Calculated properties

| crystal | symmetry | theory | average volume per atom [Å3/atom] |
|---|---|---|---|
| NaSr3Ta2O9 | P-3m1 | HSE | 13.7 |